First-principles data

r2SCAN+rVV10 predicts that a (0001) slab of KAu<sub>8</sub>Ga<sub>14</sub> (P-3m1) has an electron work function of 1.60 eV.

r2SCAN predicts that a (010) slab of V<sub>2</sub>Mn<sub>5</sub>Co<sub>2</sub>Al<sub>3</sub> (Immm) has an electron work function of 4.66 eV.

r2SCAN predicts that the (10-11) surface of Ca3Sc4O8 (R-3m) has an electron work function of 3.26 eV.

r2SCAN predicts that a (001) slab of Ni<sub>15</sub>Zn<sub>4</sub>As (P4/mmm) has an electron work function of 4.36 eV.

r2SCAN predicts that the (11-20) surface of Ti2W3Re2Os (R-3m) has an electron work function of 4.76 eV.

r2SCAN gives a (01-12) slab of PdGaO<sub>2</sub> (R-3m) an electron work function of 5.06 eV.

r2SCAN predicts that a (201) slab of Ti<sub>4</sub>C<sub>3</sub> (Cmmm) has an electron work function of 3.97 eV.

As measured, CoSi (P213) has a work function of 4.87 eV (polycrystal). r2SCAN gives a (210) slab of B20 cobalt monosilicide (P2<sub>1</sub>3) (non-spin-polarized) an electron work function of 4.89 eV.

LDA predicts that a (105) slab of Pd<sub>2</sub>Zn (I4/mmm) has an electron work function of 5.09 eV.

r2SCAN predicts that a (103) slab of Fe<sub>3</sub>Rh (I4/mmm) has an electron work function of 3.92 eV.

r2SCAN predicts that a (103) slab of RuIr<sub>2</sub>ZnGa<sub>2</sub>Ge<sub>2</sub> (Pnna) has an electron work function of 4.52 eV.

r2SCAN predicts that a (01-11) slab of Ca<sub>9</sub>Sn<sub>3</sub>N<sub>2</sub> (P-3m1) has an electron work function of 3.01 eV.

r2SCAN+rVV10 predicts that a (001) slab of TaAu<sub>2</sub> (Cmcm) has an electron work function of 4.99 eV.

r2SCAN gives a (111) slab of Ru<sub>3</sub>Sn<sub>4</sub>Sb<sub>3</sub> (Im-3m) an electron work function of 4.33 eV.

PBEsol predicts that a (111) slab of cobalt digermanide (Fm-3m) (non-spin-polarized) has an electron work function of 4.77 eV.

r2SCAN predicts that a (100) slab of Sm<sub>11</sub>Rh<sub>4</sub>Hg<sub>9</sub> (Cmmm) has an electron work function of 2.83 eV.

Experimentally, ZrSi2 (Cmcm) has a work function of 3.9 eV (approximate mid-value of reported values). r2SCAN gives the (010) surface of ZrSi2 (Cmcm) an electron work function of 4.21 eV.

r2SCAN predicts that a (101) slab of PrB<sub>2</sub>C<sub>2</sub> (P4/mbm) has an electron work function of 2.38 eV.

r2SCAN predicts that a (111) slab of La<sub>3</sub>Co<sub>8</sub> (Im-3m) has an electron work function of 3.10 eV.

r2SCAN gives a (111) slab of Ta<sub>5</sub>W<sub>4</sub>B<sub>2</sub> (Cmmm) an electron work function of 4.78 eV.

r2SCAN gives the (021) surface of Hf2ZrN (Cmmm) an electron work function of 3.32 eV.

Experiment gives YSi2 (phase not stated) a work function of 3.26 eV. r2SCAN predicts that a (11-20) slab of hexagonal yttrium disilicide has an electron work function of 3.79 eV.

r2SCAN+rVV10 gives a (01-12) slab of Sb<sub>2</sub>As (P-3m1) an electron work function of 4.35 eV.

r2SCAN gives a (10-12) slab of UNi<sub>3</sub> (P6<sub>3</sub>/mmc) an electron work function of 3.73 eV.

r2SCAN+rVV10 predicts that a (112) slab of ThCu<sub>5</sub>Sn (Pnma) has an electron work function of 3.89 eV.

r2SCAN predicts that a (30-32) slab of ScTi<sub>2</sub>B<sub>6</sub> (P6/mmm) has an electron work function of 4.03 eV.

r2SCAN predicts that a (21-30) slab of NiAs-type platinum monobismuthide (P6<sub>3</sub>/mmc) has an electron work function of 4.31 eV.

r2SCAN gives a (10-12) slab of Mn<sub>3</sub>Ni<sub>2</sub>Cu (P-3m1) an electron work function of 4.46 eV.

r2SCAN predicts that a (010) slab of Ti<sub>5</sub>Sn<sub>2</sub>H<sub>8</sub> (Cmmm) has an electron work function of 4.82 eV.

r2SCAN predicts that a (110) slab of LiPd<sub>2</sub>Sn (Fm-3m) has an electron work function of 4.24 eV.

r2SCAN gives a (0001) slab of rhombohedral CaC<sub>6</sub> an electron work function of 3.14 eV.

r2SCAN predicts that a (104) slab of Ru<sub>5</sub>Si<sub>3</sub> (P4/mmm) has an electron work function of 5.09 eV.